Simulation summary

gas-phase dissociative electron attachment e⁻ + Si(NMe2)(OEt) → Si(OEt)⁻ + NMe2 | ωB97M-V//ωB97X-D3(BJ) (remark: not checked against measurements) | thermodynamic threshold energy at 0 K 3.65 eV
W(110)/monoclinic HfO2(010)/W(110) heterostructure with 5.6 added O atoms per nm² and Al replacing one Hf atom, monoclinic HfO2 region, 3.0 Å away from the last atomic plane of the electrode at interface 1, bonded to 6×O, 9.4×10¹³ cm⁻² | LAK (remark: one site in one model; another form of the defect shifts it differently; only its sign was checked against measurements) | change in the barrier to electrons at the gate electrode (positive when the effective work function goes up) 0.10 eV
aqueous hydrolysis of the silicon model compound Si(OH)3-SiH2OH at the Si-Si bond, 3 additional explicit water molecules, pure water, associative mechanism | LC-ωPBE-D3(BJ)/SMD//B3LYP-D4 (remark: this method missed its lab check) | Gibbs free energy of association of the separated reactants into the reactant complex at 25 °C 6.7 kJ mol⁻¹ | ΔG of the first intermediate (adduct) vs. separated reactants at 25 °C 85.3 kJ mol⁻¹ | G(INT2, adduct) − G(separated reactants) at 25 °C 50.1 kJ mol⁻¹ | Gibbs energy of the third transition state relative to the separated reactants (Si-Si breaks and H transfer, 25 °C) 121.9 kJ/mol | Gibbs free energy of intermediate 3 (bond cleaved, new group on the central atom) relative to the separated reactants at 25 °C 78.9 kJ mol⁻¹ | Gibbs energy ΔG of the 3-fold H-transfer transition state TS4 referenced to the separate reactants at 25 °C 86.7 kJ mol⁻¹
CH2OH surface species on NiSi(010) with Ni and Si in the outermost layer (axis lengths b < a < c) | rev-vdW-DF2 (remark: this method missed its lab check) | energy of formation from CH4(g), H2O(g) and H2(g) 0.32 eV
polar orthorhombic (Pca21) HfO2 with Bi on 6.25% of the cation sites and compensating vacancies on 1.56% of the O sites, stress-free, one quasi-random Hf30Bi2O63 cell | LDA | mean static relative permittivity at constant strain 22.1 | static dielectric constant along the long a axis at fixed strain 20.0 | clamped static relative permittivity along b 23.7 | κ along the polar axis c (static, fixed strain) 22.8
the gas-phase reaction Sc(tBu)Cl2 → ScCl2 + tBu | CCSD(T)//PBE0-D3(BJ) (remark: not checked against measurements) | bond dissociation enthalpy at 298 K 267.8 kJ mol⁻¹
fluorinated α-Al2O3(0001), with 15.3 F per nm², reaction Al* + 3 F* + 2 CH4(g) → Al vacancy + AlF(CH3)2(g) + 2 HF(g) at a top Al atom (originally bonded to 3 O and 3 F), 1.37 nm² cell | RPBE//r2SCAN+rVV10 (remark: r2SCAN+rVV10 missed its lab check on which materials etch) | ΔE_overall per atom removed 5.99 eV
isolated neutral Mn–Cs atom pair, lowest electronic state found, relative to the separated-atom limit | scalar-relativistic r2SCAN (remark: not checked against measurements) | interaction energy at a separation of 1.3 Å 46.92 eV | interaction energy at a separation of 1.4 Å 31.49 eV | interaction energy at a separation of 1.5 Å 21.19 eV | interaction energy at a separation of 1.6 Å 14.41 eV | interaction energy at a separation of 1.8 Å 7.036 eV | interaction energy at a separation of 2 Å 3.523 eV
tricarbonyl(2,3-dimethylbutadiene)ruthenium adsorbed on Si(100)-(2×1), with one H on each dimer atom, coverage 0.85 per nm², intact | HSE06-D3//r2SCAN+rVV10 (remark: not checked against measurements) | Ead (negative values indicate attraction to the surface) -0.68 eV
NiAl(110) (clean surface), reaction HfCl4 → HfCl3* + Cl* at a full inhibitor layer of aniline (bound by aniline → C6H6N* + ½ H2; 4.3 per nm²), 0.92 nm² periodic slab model | r2SCAN+rVV10 (remark: the inhibitors move aside, over an unknown barrier) | Hf–Cl distance between the reacting atoms in the transition state 3.49 Å | Cl–Ni distance between the reacting atoms in the transition state 2.47 Å
a-InGaZnO4 (low density, 5.53 g/cc), O atom (bonded to 4 In; 3.87 Å from the defect) at an O vacancy (charge 0; the missing O was bonded to 1 In, 2 Ga and 1 Zn; nearest metals Zn at 1.5 Å, Ga at 1.7 Å, Ga at 2.3 Å, In at 2.4 Å and Ga at 3.7 Å) | LAK on r2SCAN geometries (remark: such values missed their lab check; a learned potential made the glass) | nuclear quadrupole coupling constant C_Q of ¹⁷O -2.67 MHz
gaseous SiMe2(OMe), name: methoxodimethylsilicon | ωB97X-D3(BJ) | Hirshfeld spin pop. per CH3 ligand (max) 0.10 | Hirshfeld spin population on the methoxo ligand 0.10
gas-phase oxidative addition of CH3OH to Rh(acac)(CO) to give RhH(CH3O)(acac)(CO), acac: acetylacetonate | PBE0-D3(BJ)//ωB97X-D3(BJ) (remark: the same calculation in ωB97M-V missed its lab check on activation energies) | activation enthalpy ΔH‡ at 298 K for the singlet pathway from isolated reactants 7.9 kJ mol⁻¹
unsupported (110) nanosheet comprising 8 cationic layers of m-ZrO2 (P21/c), 39 Å² surface cell, 3 NH3 added to each of the top and bottom faces | one-shot HSE06 on r2SCAN+rVV10 orbitals and geometries (remark: not checked against measurements; some molecules are loosely bound and turn easily; sensitive to the arrangement of H) | ionization energy shift with respect to the bare film (referenced to the bulk band edge, average of both faces) -0.53 eV
anosovite-type Ta3N5, W at an interstitial site | r2SCAN (remark: this charge state isn't settled) | tungsten Bader net charge at a total defect charge of +4 2.10 e
decomposition of adsorbed HfI2 to adsorbed HfI and adsorbed I on silicon-terminated HfSi(210) (indexed with b < c < a) | harmonic transition-state theory on r2SCAN+rVV10//rev-vdW-DF2 (remark: the same calculation in rev-vdW-DF2 missed its lab check on barriers) | log10 of the forward rate constant in s⁻¹ at 200 °C 0.8 | log10 of the forward rate constant in s⁻¹ at 300 °C 3.0 | log10 of the forward rate constant in s⁻¹ at 400 °C 4.5 | log10 of the reverse rate constant in s⁻¹ at 300 °C, per site at unit coverages 13.1
SiBr3I* dissociation into SiBr2I* and Br* on the Si-terminated C49-TiSi2(021) surface (a < c < b) | harmonic transition-state theory on RPBE//rev-vdW-DF2 (remark: the surface itself rearranges; a bond is so stretched that an adsorbate may be little more than its pieces) | log10 of the reverse rate constant in s⁻¹ at 300 °C, per site at unit coverages 4.8
amorphous In-Zn oxide (In:Zn = 1:2), Zn atom (neighbours O at 1.95, 1.99 and 2.18 Å; H at 1.55 Å; nearest metal Zn at 2.73 Å; 1.55 Å from the defect) at interstitial H (charge -1; as H on metal; nearest metals Zn at 1.5 Å, In at 2.2 Å, Zn at 2.5 Å, In at 2.6 Å and Zn at 2.8 Å) | LAK ΔSCF on r2SCAN geometries (remark: not checked against measurements; a learned potential made the glass; usually not the lowest form at this charge; includes a lasting rearrangement of the glass; without the cell's charged background, about 0.2 eV higher per unit of positive charge) | core-electron binding energy shift ΔCEBE of Zn 2p from the Zn mean in the defect-free film 0.27 eV
F loss from IF3⁺ to give IF2⁺ in the gas phase | ωB97M-V//ωB97X-D3(BJ) (remark: not checked against measurements) | fragmentation energy at 0 K 1.73 eV
rock salt Al0.83Sc0.17N with compensating vacancies on 2.08% of the cation sites and compensating vacancies on 2.08% of the N sites, unstressed, disorder represented by a single Al39Sc8N47 quasirandom cell | r2SCAN+rVV10 (remark: this method missed its lab check) | energy relative to the wurtzite phase 154.9 meV per formula unit
zinc-blende GaAs in F-43m, interstitial N, charge -1, atom: N with 1 As at 1.84 Å and 2 Ga at 1.87 to 1.91 Å, part of the defect | r2SCAN | ground-state Bader charge of N -1.38 e
a shorted capacitor of tetragonal (P4mm) KNbO3 (001) between Al(001) electrodes, 16 cation planes thick, ending in NbO2 below and KO above, fcc Al strained to fit the film, abrupt single-domain model | TASK on r2SCAN+rVV10 geometries (remark: not checked against measurements; an electrode reconstructed; sensitive to the k-mesh; carriers spilled into the film in r2SCAN+rVV10, so barriers and fields reflect a pinned band edge, not the interface) | ferroelectric modulation of the two-interface mean electron barrier (P↑ minus P↓) -0.14 eV
Li/Ta co-substituted wurtzite AlN with cation-site fractions of 4.17% Li and 4.17% Ta, unstressed, disorder represented by a single Al44Li2Ta2N48 quasirandom cell | r2SCAN+rVV10 (remark: not checked against measurements) | a-axis lattice constant 3.128 Å | unit-cell dimension along the c axis 4.975 Å
uncovered (0001) face of cobalt, surface Co atom (bonded to H and 9 Co; level with the adsorbate-free surface's top heavy atom; one of 2 alike) beside reacted PhSH (split into C6H5S (on Co) and H (on Co)), areal coverage of 1.19 per square nanometer | RPBE ΔSCF on r2SCAN+rVV10 geometries (remark: its lab check passed, but had no case like this; other products may be lower; about the mean of a spin-split line) | Co 2p3/2 binding energy shift relative to the substrate peak -0.09 eV